cubic BiNaCs2Cl6 (Fm-3m, cubic)
functional: r2SCAN+rVV10
E_f: -1.94 eV atom⁻¹

GeNb2O6 (Cc), holes
functional: r2SCAN+SOC
thermoelectric power at 900 K and a carrier density of 1e+18 cm⁻³: 744 μV K⁻¹
thermoelectric power at 900 K and a carrier density of 1e+19 cm⁻³: 546 μV K⁻¹
thermoelectric power at 900 K and a carrier density of 1e+20 cm⁻³: 348 μV K⁻¹
thermoelectric power at 900 K and a carrier density of 1e+21 cm⁻³: 155 μV K⁻¹

RbLiMoO4 (Cc), holes
functional: r2SCAN+SOC
remark: The holes are so heavy that they may hop rather than move in bands, which the calculation assumes
thermoelectric power at 300 K and a carrier density of 1e+18 cm⁻³: 753 μV K⁻¹
thermoelectric power at 300 K and a carrier density of 1e+19 cm⁻³: 555 μV K⁻¹
thermoelectric power at 300 K and a carrier density of 1e+20 cm⁻³: 358 μV K⁻¹
thermoelectric power at 300 K and a carrier density of 1e+21 cm⁻³: 165 μV K⁻¹

tetragonal Sn2Sr2AsP (P4mm, tetragonal)
functional: DFT (r2SCAN)
phonon energy at 50% accumulation of the 77 K electrical resistivity: 7.3 meV

tetragonal NbLaO4 (I41/a, tetragonal)
functional: DFT (r2SCAN)
average on-site IFC (La): 187 N/m
average on-site IFC (Nb): 649 N/m
average on-site IFC (O): 202 N/m

tetragonal PdTh2 (I4/mcm, tetragonal)
functional: PBEsol+SOC
transition temperature T_c calculated with μ* set to 0.10: 2.9 K
transition temperature T_c calculated with μ* set to 0.16: 1.4 K

tetragonal Na3PS4 (P-421c, tetragonal)
functional: DFT (r2SCAN)
remark: signs depend on the cell's orientation
e14: 0.35 C m⁻²
e36: 0.31 C m⁻²

NiAs-type MgSe (P63/mmc, hexagonal), at 300 K
functional: DFT (r2SCAN)
phonon thermal conductivity along the a axis: 4.3 W/m·K
b-direction phonon thermal conductivity k_ph: 4.3 W/m·K
lattice thermal conductivity along the c axis: 6.1 W/m·K

FeGa (R-3m)
functional: DFT (r2SCAN)
centroid of the Fe-projected phonon DOS: 198 cm^-1
centroid of the Ga-projected phonon DOS: 153 cm^-1

tetragonal MoGd2O6 (I41/acd, tetragonal)
functional: DFT (r2SCAN)
rate of change of the top mode's frequency with pressure: 2.2 cm-1/GPa
Grüneisen parameter γ_i of the highest-wavenumber mode: 0.29
min. Grüneisen γ (modes ≥ 50 cm-1): -1.0
bulk modulus B: 119 GPa

trigonal AlAgS2 (P3m1, trigonal), S 2p core-level photoemission, reference: 2H-TaS2, in space group 194
functional: DFT (r2SCAN)
binding energy below the valence band edge: 160.77 eV
BE shift: -0.04 eV
initial-state CLS: -0.70 eV
screening contribution to the core-level shift: 0.66 eV

β′-Mg9Si5
functional: r2SCAN+SOC
remark: The undoped crystal's own electrons and holes change the coefficient by 10 μV/K or more up to 10¹⁹ per cm³ at 300 K, up to 10¹⁹ at 600 K and up to 10²⁰ at 900 K, and the second set's often at heavier doping and lower temperature too. Those values, of which some even have their sign reversed, hang on the gap, and on giving electrons and holes the same relaxation time. r2SCAN usually makes a gap too narrow. HSE06 gives these bands a gap of 0.17 eV
σ_a/τ (undoped, 300 K): 0.39 ×10¹⁸ per Ω m s
σ_a/τ (undoped, 600 K): 1.9 ×10¹⁸ per Ω m s
σ_a/τ (undoped, 900 K): 4.3 ×10¹⁸ per Ω m s
intrinsic σ/τ along c at 300 K: 0.95 ×10¹⁸ per Ω m s
intrinsic σ/τ along c at 600 K: 5.2 ×10¹⁸ per Ω m s
intrinsic σ/τ along c at 900 K: 13 ×10¹⁸ per Ω m s

beta-GaSe (P63/mmc, hexagonal), at 600 K
functional: r2SCAN+rVV10
50% thermal conductivity accumulation frequency at 100 nm grain size: 64 cm^-1
90% thermal conductivity accumulation frequency at 100 nm grain size: 106 cm^-1

monoclinic Tl2Te3 (C2/c, monoclinic), free holes
functional: HSE06+SOC
(S²σ/τ)_max at T = 300 K: 17 ×10¹⁰ W/(m K² s)
(S²σ/τ)_max at T = 600 K: 34 ×10¹⁰ W/(m K² s)
(S²σ/τ)_max at T = 900 K: 45 ×10¹⁰ W/(m K² s)

tetragonal CrHoO4 (I4122, tetragonal)
functional: r2SCAN+U
max. phonon frequency: 947 cm^-1
mean vibrational frequency: 373 cm^-1
Debye temperature from the mean phonon frequency: 716 K
largest phonon band gap: 268 cm^-1
zero-point energy: 69.4 meV atom⁻¹
specific isochoric heat capacity c_v at T = 298 K: 0.400 kJ/(kg K)

rhombohedral IrSF (R3m, rhombohedral)
functional: r2SCAN+rVV10
average on-site IFC (Ir): 388 N/m
average on-site IFC (S): 296 N/m
average on-site IFC (F): 79 N/m

La2GeS5 (P21/c), at 300 K
functional: DFT (r2SCAN)
κ_lat: 1.6 W/m·K
lattice thermal conductivity κ_pure of isotopically pure material: 1.6 W/m·K
lattice thermal conductivity κ_L for 100 nm grains: 1.1 W/m·K
thermal diffusivity of the lattice: 1.0 mm²/s
C_V: 1.58 MJ/(m³ K)
heat-capacity-weighted relative anharmonic linewidth (% of phonon frequency): 2.1

triclinic SnNa4O4 (P-1, triclinic)
functional: hybrid DFT (HSE06)
electronic dielectric constant: 2.64
refractive index (RI): 1.62
double refraction: 0.029
sub-bandgap reflectance: 0.057
electronic polarizability volume: 11.3 Å³ per formula unit

Ba2HfSe4 (I4/mmm)
functional: r2SCAN+rVV10 and r2SCAN
Fröhlich coupling constant α for electrons: 1.60
electron-polaron binding energy E_b: 35 meV
conduction-band polaron mass: 0.40 mₑ
Fröhlich coupling constant α for holes: 2.78
polaron binding energy for holes: 62 meV
m_pol (holes): 1.7 mₑ

LiFeP2O7 (P21)
functional: r2SCAN+U and HSE06
highest longitudinal-optic (LO) polar mode frequency: 1257 cm^-1

La2CoFeO6 (R-3)
functional: r2SCAN+U
E_f: -2.71 eV atom⁻¹

trigonal Cu2Mg2Ca3As4 (P-3m1, trigonal)
functional: DFT (r2SCAN)
one-dimensional rms displacement of Ca atoms at 0 K: 0.053 Å
one-dimensional rms displacement of Mg atoms at 0 K: 0.056 Å
one-dimensional rms displacement of Cu atoms at 0 K: 0.048 Å
one-dimensional rms displacement of As atoms at 0 K: 0.042 Å

rhombohedral Ta2Ba3O8 (R-3m, rhombohedral)
functional: DFT (r2SCAN)
remark: has imaginary modes
electronic dielectric constant: 3.46
refractive index (RI): 1.86
double refraction: 0.031
sub-bandgap reflectance: 0.090
electronic polarizability volume: 24.4 Å³ per formula unit
highest longitudinal-optic (LO) polar mode frequency: 885 cm^-1

monoclinic In2Cu2SeS3 (C2, monoclinic)
functional: r2SCAN+SOC
remark: The undoped crystal's own electrons and holes change the coefficient by 10 μV/K or more up to 10¹⁹ per cm³ at 600 K and up to 10²⁰ at 900 K, and the second set's often at heavier doping and lower temperature too. Those values, of which some even have their sign reversed, hang on the gap, and on giving electrons and holes the same relaxation time. r2SCAN usually makes a gap too narrow. HSE06 gives these bands a gap of 1.09 eV
intrinsic charge-carrier density (n_i, 300 K): 1.9e+16 cm^-3
intrinsic charge-carrier density (n_i, 600 K): 1.1e+18 cm^-3
intrinsic charge-carrier density (n_i, 900 K): 5.7e+18 cm^-3